Formula	Space group	Case	Method	Remark	Result	measured
MoInS3	P312	-	hybrid DFT (HSE06)	-	calculated band gap 1.27 eV	-
Hf3La4O12	R-3	-	hybrid DFT (HSE06)	-	calculated least direct gap 5.92 eV	-
AlGa2Ir2Ru2Hf	R3m	-	r2SCAN+rVV10	-	density 13.56 g/cm³; energy above competing phases 22 meV/atom; cohesive energy 6.40 eV/atom; states at Fermi level 0.22 per eV per atom	-
Zn17Y2	R-3m	(0001) surface plane, another cut	DFT (r2SCAN)	-	surface energy 1.26 J/m2	-
PmAl2Ge2	P-3m1	-	DFT (PBEsol)	-	volume 21.1 Å³/atom	-
V4PtAu5N2	P-6m2	-	DFT (r2SCAN)	-	density 14.13 g/cm³; energy above competing phases 36 meV/atom; cohesive energy 4.83 eV/atom; states at Fermi level 0.45 per eV per atom	-
ordered Hg0.5Zn0.5Te	R3m	temperature: 600, bands: hse06, carriers: holes, doping: 19	AMSET without the carriers' screening of phonons (r2SCAN's bands fitted to HSE06's, with spin-orbit coupling)	-	mobility of holes at 600 K by AMSET 45 cm²/(V s); mobility of holes at 600 K by AMSET along the second-best axis 59 cm²/(V s); share of polar phonons in the pure crystal's scattering of holes at 600 K 94 %; rate at which polar phonons scatter holes in the pure crystal at 600 K 96.2 per ps; mobility with 10¹⁹ holes per cm³ at 600 K by AMSET 35 cm²/(V s); conductivity with 10¹⁹ holes per cm³ at 600 K by AMSET 57 S/cm	-
BaZn2As2	Pnma	-	HSE06+D3	-	energy of formation -0.85 eV/atom	-
SnMgAs2	P-4m2	-	hybrid DFT (HSE06)	-	calculated band gap 0.69 eV	-
Mg2KSbP	P4/nmm	-	DFT (r2SCAN)	-	width of the clear window above the lowest plasmon 0.00 eV; width of the hyperbolic range of photon energy 1.63 eV; chroma C* 28; lightness L* 49; redness a* 27; yellowness b* -7	-
La3LiSe4	I4/mmm	-	LAK	-	net moment 0.00 μB/atom	-
ZrBaO3	Pm-3m	-	r2SCANh, of the electrons alone, at long wavelengths	-	birefringence 0.001; refractive index 2.069	-
Sr2LaCu3O7	Pmmm	(112) surface	DFT (r2SCAN)	-	surface energy 0.97 J/m2	-
Ba4SrO5	Cmcm	wavelength: 248, thickness: 2000, diameter: 80, bias: 5, gap: HSE06, bands: semilocal	HSE06, with r2SCAN's spin-orbit correction	-	calculated band gap in the photodiode 3.40 eV	-
V2SiSe4	Pnma	temperature: 300	Boltzmann equation in r2SCAN	-	mean width of the phonons, as a share of their frequency, in r2SCAN at 300 K 0.5 %	-
RbCs2O	P-3m1	(01-14) surface plane	r2SCAN+rVV10	perhaps lowered by a distortion	surface energy 0.07 J/m2	-
VTaO4	I4_1md	temperature: 300	Boltzmann equation in r2SCAN+U	without scattering by spins	mean lattice thermal conductivity in r2SCAN+U at 300 K 11.23 W/(m K); lattice thermal conductivity in its worst direction at 300 K by the Boltzmann equation in r2SCAN+U 10.66 W/(m K); ratio of the best direction's lattice thermal conductivity to the worst's at 300 K by the Boltzmann equation in r2SCAN+U 1.08	-
Al2ZnO4	Fd-3m	temperature: 300	Boltzmann equation in PET-MAD, on a structure that the potential relaxed and DFT didn't	-	mean lattice thermal conductivity at 300 K by the Boltzmann equation in a learned potential 25.77 W/(m K); lattice thermal conductivity in its best direction at 300 K by the Boltzmann equation in a learned potential 25.77 W/(m K); lattice thermal conductivity in its worst direction at 300 K by the Boltzmann equation in a learned potential 25.77 W/(m K); ratio of the best direction's lattice thermal conductivity to the worst's at 300 K by the Boltzmann equation in a learned potential 1.00; mean lattice thermal conductivity with one isotope of each element at 300 K by the Boltzmann equation in a learned potential 26.54 W/(m K); mean width of the phonons, as a share of their frequency, at 300 K by the Boltzmann equation in a learned potential 0.85 %	thermal conductivity 27.3 W/(m K) (ceramic, 97.0% dense, xenon flash)
In2AgNaSe4	R-3m	-	r2SCAN+rVV10	-	volume 22.9 Å³/atom	-
RuTiYO6	P1	-	DFT (r2SCAN)	without LO-TO splitting	top optical phonon 796 cm-1	-
Cr6HfGe5As	Pm	double counting: fixed, bands: r2scan, kelvin: 600	r2SCAN+DMFT at 600 K with a fixed double counting	with mostly assumed scattering	paramagnet's power factor at 600 K by DMFT 0.0 μW/(cm K²)	-
TiSiTe	I4/mmm	-	the Boltzmann equation for a metal (on r2SCAN's electron-phonon coupling, with PBEsol's spin-orbit correction)	-	mean free path of electrons at 300 K in r2SCAN, with any correction for spin-orbit coupling 17.5 nm; phonon-limited resistivity at 300 K in r2SCAN, with any correction for spin-orbit coupling 26.52 μΩ cm; resistivity at 300 K of a square wire 8 nm wide in r2SCAN, with any correction for spin-orbit coupling 40.2 μΩ cm; Drude lifetime of the electrons at 300 K in r2SCAN, with any correction for spin-orbit coupling 24.2 fs; ratio of the highest to the lowest resistivity by direction 25.76; phonon-limited resistivity at 300 K along the best direction 18.03 μΩ cm	-
Ni2Bi2O7	R-3m	-	r2SCAN+U	-	net moment 0.28 μB/atom	-
ordered Mg0.125Zn0.875O	P3m1	-	DFT (r2SCAN)	-	shear modulus 43 GPa; Young's modulus 117 GPa	-
Ta2HfSb	P4_2/mmc	-	r2SCAN+rVV10	-	shear modulus 49 GPa; Young's modulus 133 GPa	-
ZnCdMg30O32	P4/mmm	-	Boltzmann equation in r2SCAN	-	ratio of the lattice thermal conductivity in r2SCAN at 300 K in the best direction to that in the worst 1.1; lattice thermal conductivity in r2SCAN at 300 K in the worst direction 20.5 W/(m K); mean width of the phonons, as a share of their frequency, in r2SCAN at 300 K 1.0 %; mean lattice thermal conductivity at 300 K by the Boltzmann equation in r2SCAN 21.23 W/(m K)	-
InSbSe	Pnma	-	r2SCAN+rVV10	-	energy of formation -0.46 eV/atom	-
Ge5As5P16	P-1	-	r2SCAN+rVV10	-	volume 22.2 Å³/atom	-
Nd2Xe5F46As6	C2/m	-	the static χ⁽²⁾, static, by perturbation theory	-	largest static d for like polarisations 0.00 pm/V; powder-averaged static d 0.00 pm/V	-
Ga3Co3O8	R-3m	-	DFT (r2SCAN)	-	largest atomic moment 2.76 μB; magnetisation 0.00 T; lead of parallel spins over the best other order -13 meV per magnetic atom	-
GeO2	I4/m	-	r2SCAN+U	-	density 5.10 g/cm³	GeO2 (phase not stated): density 4.28 g/cm³
Ni20Mg3B6	Fm-3m	(111) surface plane, no spin	DFT (r2SCAN)	-	surface energy 2.23 J/m2	-